formula  system  theory  remark  result
dried a-SiO2 with strained, exposed Si atoms and 1.4 free OH groups per nm²  C atom (bonded to 3 H and C) of intact adsorbed EtCOOH, coverage 0.69 per nm²  HSE06 ΔSCF on r²SCAN+rVV10 geometries  not checked against measurements; one small patch, and a learned potential made the glass; the surface is metastable, as it has a lower form; at best metastable, as a reacted form is lower  core-level C 1s binding-energy shift (relative to C bonded to 3 H and C in gaseous EtCOOH) 0.47 eV
pristine Ru(0001)  C atom (in C2H3O; bonded to 3 H and C) of reacted MeCHO (split into C2H3O (on Ru) and H (on Ru)), coverage 0.99 per nm²  PBEsol ΔSCF on r²SCAN+rVV10 geometries  not checked against measurements; other products may be lower  core-level C 1s binding-energy shift (relative to C bonded to 3 H and C in gaseous MeCHO, after adding the adsorbate-free surface's work function) -1.95 eV